the N dopant at the O site of amorphous In-Ga-O with cation ratio In:Ga = 1:5 (O site originally coordinated by three Ga atoms at 1.84, 1.90 and 1.98 Å) was studied in DD-PBE0 (remark: a learned potential made the glass; not checked against measurements, and a related check on crystals missed; one site in one model; includes a lasting rearrangement of the glass), where its reaction energy E_r for occupying the vacant O site from ½N2 (charge state going from 0 to -1, electron chemical potential at the CBM, negative if downhill) equals -0.98 eV and its reaction energy E_r for occupying the vacant O site from ½N2 (charge state going from +2 to -1, electron chemical potential at the CBM, negative if downhill) equals -2.26 eV.

N on O's site in amorphous Ga-Zn oxide (Ga:Zn = 5:1) (at an O site originally bonded to Ga at 1.80 Å, Ga at 1.83 Å, Zn at 2.03 Å) was studied in HSE06 (relaxed in HSE06) (remark: a learned potential made the glass; not checked against measurements, and a related check on crystals missed; one site in one model), where its reaction energy E_r for occupying the vacant O site from ½N2 (charge state going from 0 to -1, electron chemical potential at the CBM, negative if downhill) equals 0.36 eV and its reaction energy E_r for occupying the vacant O site from ½N2 (charge state going from +2 to -1, electron chemical potential at the CBM, negative if downhill) equals -1.59 eV.

F on O's site in amorphous In-Ga oxide (In:Ga = 1:1) (mean over sites) was studied in DD-PBE0 (remark: a learned potential made the glass; not checked against measurements; the sites that gave a value needn't be typical), where its reaction energy E_r for occupying the vacant O site from ½F2 (charge state going from 0 to +1, electron chemical potential at the CBM, negative if downhill) equals -3.95 eV and its reaction energy E_r for occupying the vacant O site from ½F2 (charge state going from +2 to +1, electron chemical potential at the CBM, negative if downhill) equals -4.87 eV.

Within HSE06, the F dopant at the O site of amorphous In-Zn-O with cation ratio In:Zn = 2:1 (averaged over 3 sites where the replaced O was coordinated by 3 In and 1 Zn) (remark: a learned potential made the glass; not checked against measurements) is found to have a reaction energy E_r for occupying the vacant O site from ½F2 (charge state going from +2 to +1, electron chemical potential at the CBM, negative if downhill) of -3.57 eV.

Within HSE06, N on O's site in amorphous In-Ga oxide (In:Ga = 1:2) (at an O site originally bonded to Ga at 1.84 Å, In at 2.11 Å, In at 2.19 Å) (remark: a learned potential made the glass; not checked against measurements, and a related check on crystals missed; one site in one model) is found to have a reaction energy E_r for occupying the vacant O site from ½N2 (charge state going from 0 to -1, electron chemical potential at the CBM, negative if downhill) of 0.02 eV and a reaction energy E_r for occupying the vacant O site from ½N2 (charge state going from +2 to -1, electron chemical potential at the CBM, negative if downhill) of -1.45 eV.

Within HSE06, F occupying the oxygen site in underdense a-InGaZnO4 (ρ = 5.53 g cm⁻³) (O site, original bond lengths 1.85 Å (Ga), 1.87 Å (Zn), 1.97 Å (Zn)) (remark: a learned potential made the glass; not checked against measurements; one site in one model) is found to have a reaction energy E_r for occupying the vacant O site from ½F2 (charge state going from 0 to +1, electron chemical potential at the CBM, negative if downhill) of -4.78 eV and a reaction energy E_r for occupying the vacant O site from ½F2 (charge state going from +2 to +1, electron chemical potential at the CBM, negative if downhill) of -4.32 eV.

Within DD-PBE0, F on O's site in amorphous In-Ga oxide (In:Ga = 3:1) (at an O site originally bonded to Ga at 1.85 Å, In at 2.17 Å, In at 2.31 Å, In at 2.32 Å) (remark: a learned potential made the glass; not checked against measurements; one site in one model) is found to have a reaction energy E_r for occupying the vacant O site from ½F2 (charge state going from 0 to +1, electron chemical potential at the CBM, negative if downhill) of -4.00 eV and a reaction energy E_r for occupying the vacant O site from ½F2 (charge state going from +2 to +1, electron chemical potential at the CBM, negative if downhill) of -4.67 eV.

Within DD-PBE0, chlorine substituting for oxygen in amorphous indium gallium zinc oxide (In:Ga:Zn = 4:2:3) (averaged over sites) (remark: a learned potential made the glass; not checked against measurements) is found to have a reaction energy E_r for occupying the vacant O site from ½Cl2 (charge state going from 0 to +1, electron chemical potential at the CBM, negative if downhill) of -1.24 eV and a reaction energy E_r for occupying the vacant O site from ½Cl2 (charge state going from +2 to +1, electron chemical potential at the CBM, negative if downhill) of -1.69 eV.

Within HSE06 (relaxed in HSE06), nitrogen substituting for oxygen in amorphous indium gallium zinc oxide (In:Ga:Zn = 1:4:1) (O site, d(Ga–O) = 1.81, 1.87 Å and d(Zn–O) = 1.94 Å in the defect-free cell) (remark: a learned potential made the glass; not checked against measurements, and a related check on crystals missed; one site in one model) is found to have a reaction energy E_r for occupying the vacant O site from ½N2 (charge state going from 0 to -1, electron chemical potential at the CBM, negative if downhill) of -0.06 eV and a reaction energy E_r for occupying the vacant O site from ½N2 (charge state going from +2 to -1, electron chemical potential at the CBM, negative if downhill) of -0.70 eV.

Within DD-PBE0, fluorine substituting for oxygen in amorphous indium gallium zinc oxide (In:Ga:Zn = 3:2:1) (nearest neighbors of the original O atom: Ga (1.89 Å), Zn (1.94 Å), In (2.18 Å), In (2.49 Å)) (remark: a learned potential made the glass; not checked against measurements; one site in one model) is found to have a reaction energy E_r for occupying the vacant O site from ½F2 (charge state going from 0 to +1, electron chemical potential at the CBM, negative if downhill) of -4.34 eV and a reaction energy E_r for occupying the vacant O site from ½F2 (charge state going from +2 to +1, electron chemical potential at the CBM, negative if downhill) of -5.11 eV.

Within HSE06, the N dopant at the O site of amorphous In-Zn-O with cation ratio In:Zn = 5:1 (O site, originally CN = 4 with r(O–In) = 2.08, 2.13, 2.17, 2.27 Å) (remark: a learned potential made the glass; not checked against measurements, and a related check on crystals missed; one site in one model) is found to have a reaction energy E_r for occupying the vacant O site from ½N2 (charge state going from 0 to -1, electron chemical potential at the CBM, negative if downhill) of 0.95 eV and a reaction energy E_r for occupying the vacant O site from ½N2 (charge state going from +2 to -1, electron chemical potential at the CBM, negative if downhill) of 1.77 eV.

nitrogen substituting for oxygen in amorphous indium gallium zinc oxide (In:Ga:Zn = 5:1:6) (O site, d(Zn–O) = 1.90, 1.93 Å and d(In–O) = 2.09 Å in the defect-free cell) was studied in r2SCAN (remark: a learned potential made the glass; not checked against measurements, and a related check on crystals missed; one site in one model), where its reaction energy E_r for occupying the vacant O site from ½N2 (charge state going from 0 to -1, electron chemical potential at the CBM, negative if downhill) equals 0.93 eV and its reaction energy E_r for occupying the vacant O site from ½N2 (charge state going from +2 to -1, electron chemical potential at the CBM, negative if downhill) equals 1.61 eV.

nitrogen substituting for oxygen in amorphous indium gallium zinc oxide (In:Ga:Zn = 2:1:2) (threefold O site in the pristine host, with Ga at 1.80 Å, Zn at 1.96 Å and In at 2.10 Å) was studied in HSE06 (remark: a learned potential made the glass; not checked against measurements, and a related check on crystals missed; one site in one model), where its reaction energy E_r for occupying the vacant O site from ½N2 (charge state going from 0 to -1, electron chemical potential at the CBM, negative if downhill) equals 0.89 eV and its reaction energy E_r for occupying the vacant O site from ½N2 (charge state going from +2 to -1, electron chemical potential at the CBM, negative if downhill) equals 0.42 eV.

nitrogen substituting for oxygen in amorphous indium gallium zinc oxide (In:Ga:Zn = 4:1:1) (O site originally coordinated by three In atoms at 2.07, 2.10 and 2.23 Å) was studied in HSE06 (remark: a learned potential made the glass; not checked against measurements, and a related check on crystals missed; one site in one model), where its reaction energy E_r for occupying the vacant O site from ½N2 (charge state going from 0 to -1, electron chemical potential at the CBM, negative if downhill) equals 1.38 eV and its reaction energy E_r for occupying the vacant O site from ½N2 (charge state going from +2 to -1, electron chemical potential at the CBM, negative if downhill) equals 1.91 eV.

the N dopant at the O site of amorphous In-Zn-O with cation ratio In:Zn = 1:5 (O site, originally CN = 4 with r(O–Zn) = 1.95, 1.96, 1.96, 2.01 Å) was studied in DD-PBE0 (remark: a learned potential made the glass; not checked against measurements, and a related check on crystals missed; one site in one model), where its reaction energy E_r for occupying the vacant O site from ½N2 (charge state going from 0 to -1, electron chemical potential at the CBM, negative if downhill) equals 0.06 eV and its reaction energy E_r for occupying the vacant O site from ½N2 (charge state going from +2 to -1, electron chemical potential at the CBM, negative if downhill) equals 0.14 eV.

Within r2SCAN, nitrogen substituting for oxygen in amorphous indium gallium zinc oxide (In:Ga:Zn = 1:1:2) (former O site (originally 2 × Zn at 1.94/2.00 Å, 1 × In at 2.12 Å, 1 × Ga at 2.14 Å)) (remark: a learned potential made the glass; not checked against measurements, and a related check on crystals missed; one site in one model) is found to have a reaction energy E_r for occupying the vacant O site from ½N2 (charge state going from 0 to -1, electron chemical potential at the CBM, negative if downhill) of 0.08 eV and a reaction energy E_r for occupying the vacant O site from ½N2 (charge state going from +2 to -1, electron chemical potential at the CBM, negative if downhill) of -0.58 eV.

Within HISS, a substitutional chlorine impurity (Cl_O) in amorphous In2O3 (averaged over sites) (remark: a learned potential made the glass; not checked against measurements; the sites that gave a value needn't be typical) is found to have a reaction energy E_r for occupying the vacant O site from ½Cl2 (charge state going from 0 to +1, electron chemical potential at the CBM, negative if downhill) of -1.74 eV and a reaction energy E_r for occupying the vacant O site from ½Cl2 (charge state going from +2 to +1, electron chemical potential at the CBM, negative if downhill) of -1.61 eV.

Within HSE06, the F dopant at the O site of amorphous Ga-Zn-O with cation ratio Ga:Zn = 2:1 (O site originally coordinated by three Ga atoms at 1.84, 1.86 and 1.87 Å) (remark: a learned potential made the glass; not checked against measurements; one site in one model) is found to have a reaction energy E_r for occupying the vacant O site from ½F2 (charge state going from 0 to +1, electron chemical potential at the CBM, negative if downhill) of -3.71 eV and a reaction energy E_r for occupying the vacant O site from ½F2 (charge state going from +2 to +1, electron chemical potential at the CBM, negative if downhill) of -5.54 eV.

Within HISS, nitrogen substituting for oxygen in amorphous indium gallium zinc oxide (In:Ga:Zn = 3:1:1) (fourfold O site in the pristine host, with Ga at 2.00 Å and In at 2.19, 2.32 and 2.34 Å) (remark: a learned potential made the glass; not checked against measurements, and a related check on crystals missed; one site in one model) is found to have a reaction energy E_r for occupying the vacant O site from ½N2 (charge state going from 0 to -1, electron chemical potential at the CBM, negative if downhill) of -0.82 eV and a reaction energy E_r for occupying the vacant O site from ½N2 (charge state going from +2 to -1, electron chemical potential at the CBM, negative if downhill) of -0.60 eV.

Within r2SCAN, the N dopant at the O site of amorphous In-Zn-O with cation ratio In:Zn = 1:3 (O site originally coordinated by two Zn at 1.99 and 2.02 Å and two In at 2.13 and 2.30 Å) (remark: a learned potential made the glass; not checked against measurements, and a related check on crystals missed; one site in one model) is found to have a reaction energy E_r for occupying the vacant O site from ½N2 (charge state going from 0 to -1, electron chemical potential at the CBM, negative if downhill) of 0.33 eV and a reaction energy E_r for occupying the vacant O site from ½N2 (charge state going from +2 to -1, electron chemical potential at the CBM, negative if downhill) of 1.00 eV.

the N dopant at the O site of amorphous In-Ga-O with cation ratio In:Ga = 2:1 (O site, originally CN = 4 with r(O–In) = 2.14, 2.16, 2.20, 2.38 Å) was studied in r2SCAN (remark: a learned potential made the glass; not checked against measurements, and a related check on crystals missed; one site in one model), where its reaction energy E_r for occupying the vacant O site from ½N2 (charge state going from 0 to -1, electron chemical potential at the CBM, negative if downhill) equals 0.57 eV and its reaction energy E_r for occupying the vacant O site from ½N2 (charge state going from +2 to -1, electron chemical potential at the CBM, negative if downhill) equals 0.68 eV.

Within HISS, the Cl dopant at the O site of amorphous Ga-Zn-O with cation ratio Ga:Zn = 1:5 (O site, originally CN = 4 with r(O–Zn) = 1.96, 2.00, 2.02, 2.03 Å) (remark: a learned potential made the glass; not checked against measurements; one site in one model) is found to have a reaction energy E_r for occupying the vacant O site from ½Cl2 (charge state going from 0 to +1, electron chemical potential at the CBM, negative if downhill) of -1.97 eV and a reaction energy E_r for occupying the vacant O site from ½Cl2 (charge state going from +2 to +1, electron chemical potential at the CBM, negative if downhill) of -3.93 eV.

nitrogen substituting for oxygen in amorphous indium gallium zinc oxide (In:Ga:Zn = 1:1:4) (O site, original bond lengths 1.82 Å (Ga), 1.90 Å (Zn), 1.94 Å (Zn)) was studied in HSE06 (relaxed in HSE06) (remark: a learned potential made the glass; not checked against measurements, and a related check on crystals missed; one site in one model), where its reaction energy E_r for occupying the vacant O site from ½N2 (charge state going from 0 to -1, electron chemical potential at the CBM, negative if downhill) equals 0.35 eV and its reaction energy E_r for occupying the vacant O site from ½N2 (charge state going from +2 to -1, electron chemical potential at the CBM, negative if downhill) equals -0.36 eV.

Within DD-PBE0, fluorine substituting for oxygen in amorphous indium gallium zinc oxide (In:Ga:Zn = 5:1:3) (nearest neighbors of the original O atom: Ga (1.92 Å), Zn (2.14 Å), In (2.26 Å), In (2.28 Å)) (remark: a learned potential made the glass; not checked against measurements; one site in one model) is found to have a reaction energy E_r for occupying the vacant O site from ½F2 (charge state going from 0 to +1, electron chemical potential at the CBM, negative if downhill) of -4.66 eV and a reaction energy E_r for occupying the vacant O site from ½F2 (charge state going from +2 to +1, electron chemical potential at the CBM, negative if downhill) of -4.75 eV.

Within HSE06 (relaxed in HSE06), fluorine substituting for oxygen in amorphous indium gallium zinc oxide (In:Ga:Zn = 1:3:6) (former O site (originally 2 × Zn at 1.92/1.97 Å, 1 × Ga at 2.03 Å, 1 × In at 2.23 Å)) (remark: a learned potential made the glass; not checked against measurements; one site in one model; a lower form of another sort isn't counted) is found to have a reaction energy E_r for occupying the vacant O site from ½F2 (charge state going from 0 to +1, electron chemical potential at the CBM, negative if downhill) of -3.99 eV.

N on O's site in amorphous In-Ga-Zn oxide (In:Ga:Zn = 2:1:3) (mean over sites) was studied in HSE06 (relaxed in HSE06) (remark: a learned potential made the glass; not checked against measurements, and a related check on crystals missed; the sites that gave a value needn't be typical), where its reaction energy E_r for occupying the vacant O site from ½N2 (charge state going from 0 to -1, electron chemical potential at the CBM, negative if downhill) equals 0.81 eV and its reaction energy E_r for occupying the vacant O site from ½N2 (charge state going from +2 to -1, electron chemical potential at the CBM, negative if downhill) equals 0.99 eV.

F on O's site in amorphous In-Ga-Zn oxide (In:Ga:Zn = 10:1:1) (at an O site originally bonded to In at 2.09 Å, In at 2.15 Å, In at 2.18 Å) was studied in HSE06 (remark: a learned potential made the glass; not checked against measurements; one site in one model), where its reaction energy E_r for occupying the vacant O site from ½F2 (charge state going from 0 to +1, electron chemical potential at the CBM, negative if downhill) equals -4.77 eV and its reaction energy E_r for occupying the vacant O site from ½F2 (charge state going from +2 to +1, electron chemical potential at the CBM, negative if downhill) equals -4.38 eV.

a substitutional fluorine impurity (F_O) in amorphous Ga2O3 (O site originally coordinated by three Ga atoms at 1.83, 1.93 and 1.95 Å) was studied in HSE06 (relaxed in HSE06) (remark: a learned potential made the glass; not checked against measurements; one site in one model), where its reaction energy E_r for occupying the vacant O site from ½F2 (charge state going from 0 to +1, electron chemical potential at the CBM, negative if downhill) equals -4.00 eV and its reaction energy E_r for occupying the vacant O site from ½F2 (charge state going from +2 to +1, electron chemical potential at the CBM, negative if downhill) equals -5.17 eV.

Within HSE06 (relaxed in HSE06), nitrogen substituting for oxygen in amorphous indium gallium zinc oxide (In:Ga:Zn = 2:1:1) (O site originally coordinated by two Zn at 1.99 and 2.02 Å and two In at 2.15 and 2.17 Å) (remark: a learned potential made the glass; not checked against measurements, and a related check on crystals missed; one site in one model) is found to have a reaction energy E_r for occupying the vacant O site from ½N2 (charge state going from 0 to -1, electron chemical potential at the CBM, negative if downhill) of 0.03 eV and a reaction energy E_r for occupying the vacant O site from ½N2 (charge state going from +2 to -1, electron chemical potential at the CBM, negative if downhill) of -0.59 eV.

Within HSE06, the Cl dopant at the O site of amorphous In-Zn-O with cation ratio In:Zn = 1:1 (originally four-coordinate O site, 1.96 Å to Zn, 2.09 Å to In, 2.14 Å to In, 2.22 Å to Zn) (remark: a learned potential made the glass; not checked against measurements; one site in one model) is found to have a reaction energy E_r for occupying the vacant O site from ½Cl2 (charge state going from 0 to +1, electron chemical potential at the CBM, negative if downhill) of -2.32 eV and a reaction energy E_r for occupying the vacant O site from ½Cl2 (charge state going from +2 to +1, electron chemical potential at the CBM, negative if downhill) of -1.55 eV.

nitrogen substituting for oxygen in amorphous indium gallium zinc oxide (In:Ga:Zn = 1:2:1) (fourfold O site in the pristine host, with Zn at 1.99 Å, In at 2.16 and 2.23 Å, and Ga at 2.18 Å) was studied in r2SCAN (remark: a learned potential made the glass; not checked against measurements, and a related check on crystals missed; one site in one model), where its reaction energy E_r for occupying the vacant O site from ½N2 (charge state going from 0 to -1, electron chemical potential at the CBM, negative if downhill) equals 0.41 eV and its reaction energy E_r for occupying the vacant O site from ½N2 (charge state going from +2 to -1, electron chemical potential at the CBM, negative if downhill) equals 0.06 eV.

Within DD-PBE0, the F dopant at the O site of amorphous In-Zn-O with cation ratio In:Zn = 1:2 (fourfold O site in the pristine host, with Zn at 1.99 Å and In at 2.17, 2.19 and 2.35 Å) (remark: a learned potential made the glass; not checked against measurements; one site in one model) is found to have a reaction energy E_r for occupying the vacant O site from ½F2 (charge state going from 0 to +1, electron chemical potential at the CBM, negative if downhill) of -5.08 eV and a reaction energy E_r for occupying the vacant O site from ½F2 (charge state going from +2 to +1, electron chemical potential at the CBM, negative if downhill) of -4.66 eV.